Crystal	Space group	System	Functional	Remark	Result	observed
orthorhombic Ru₂CuAl₃	Cmmm	-	HISS+SOC	-	calculated bandgap energy 0.00 eV	-
trigonal Mg₂GeO₄	P3̄m1	lattice parameters set to Mg₂SiO₄ values	r²SCAN+D3(BJ)-ATM	-	mean electronic dielectric constant ε_∞ 2.967; n_∞ (orientational average) 1.723; signed birefringence (n_ε − n_ω) 0.048	unstrained Mg2GeO4 (spinel, Fd-3m): refractive index 1.768 (at 589 nm)
Tl2NaInF6	I4/m	-	r2SCAN meta-GGA	without LO-TO splitting	ω_max(Γ) 506 cm^-1	-
Cu4SnTe4	I-42m	-	PET-OMAD-S (machine-learned potential)	without LO-TO splitting	ω_max(Γ) 189 cm^-1	-
zinc-blende CdTe	F4̄3m	+1.5% shear, axes [110] and [001]	HSE06 hybrid DFT	-	calculated bandgap energy 1.48 eV	unstrained CdTe (sphalerite, F-43m): band gap 1.5 eV (at Γ)
Nb2Pd3Pt3	C222	-	rev-vdW-DF2	-	average volume per atom 15.6 Å3/atom	-
monoclinic InGaAlAs₃	Cm	-	DFT (PBEsol)	-	average volume per atom 24.5 Å3/atom	-
Ag2N2C2SO	Pm	-	DFT-LDA	doubtful	hole effective mass (harmonic mean over directions) 0.696 m_0	-
hexagonal WPt₅	P6̄2m	-	r2SCAN meta-GGA	-	density of electronic states g(E) within roughly 0.2 eV on either side of the Fermi level 1.032 states/eV per atom; arithmetic mean of the Voigt and Reuss shear moduli 72.55 GPa; Hill-averaged Young's modulus 201.1 GPa; c11 432.2 GPa; c12 228.3 GPa; c13 219.5 GPa	-
rhombohedral Mn₃Te₄	R3̄m	-	vdW-DF-C09	-	calculated bandgap energy 0.00 eV	-
tetragonal CdSiN₂	I4̄2d	biaxially strained by -0.75% in the (001) plane	DFT (PBEsol)	-	average volume per atom 11.7 Å3/atom	-
CoNiHg2	P4/mmm	-	HSE06 hybrid DFT	-	average volume per atom 16.0 Å3/atom	-
Ta4C2Se2TeS	Cm	-	rVV10	-	formation enthalpy -0.73 eV per atom	-
CsKLi2Cl4	Cmmm	-	DFT (PBEsol)	doubtful: the cell and its end members may not have kept one structure	enthalpy of mixing ΔH_mix from the Cmmm end members CsK₃Cl₄ and CsLi₃Cl₄ 114.6 meV/atom	-
tetragonal Sc₆Ru₂LiAg₃	I4mm	-	PET-OMat-S (machine-learned potential)	-	arithmetic mean of the Voigt and Reuss shear moduli 34.29 GPa; Hill-averaged Young's modulus 89.67 GPa; Γ-point frequency of the computational cell's topmost phonon branch 348.1 cm^-1; enthalpy of mixing ΔH_mix from the P4/mmm end members Sc₃RuAg₂ and Sc₃RuLi₂ -13.89 meV/atom; VRH Poisson's ratio 0.307; polycrystalline longitudinal sound velocity 4.598 km s⁻¹	-
tetragonal VPd	P4/mmm	-	rMS-RPBEl	-	average volume per atom 13.9 Å3/atom	-
orthorhombic GdMoN₃	Cmcm	-	r2SCAN meta-GGA	-	average volume per atom 13.9 Å3/atom	-
orthorhombic CsCuS	Cmcm	+2.4% strain along [010], no Poisson relaxation	r²SCAN+D3(BJ)	-	calculated bandgap energy 1.83 eV	-
trigonal BaSi2	P-3m1	at 2 GPa	DFT-LDA	-	calculated bandgap energy 0.00 eV	BaSi2 (orthorhombic BaSi2 type, Pnma) at ambient pressure: band gap 1.3 eV (300 K, indirect)
K2HfTeO6	Fm-3m	-2.4% uniaxial strain along [001]	r2SCAN meta-GGA	without LO-TO splitting	ω_max(Γ) 886 cm^-1	-
monoclinic Sb₃AlNAs₃	Cm	-	MS-PBEl	-	formation enthalpy 0.16 eV per atom	-
monoclinic Cd₄Zn₂SeS₃Te₂	C2	-	B1WC	-	calculated bandgap energy 1.31 eV	-
Nb5Cr	Cmmm	at 20 GPa	HSE06 hybrid DFT	-	average volume per atom 15.3 Å3/atom	-
tetragonal Cu₃SnTe₄	I4̄2m	-	DFT-LDA	without LO-TO splitting	ω_max(Γ) 200 cm^-1	-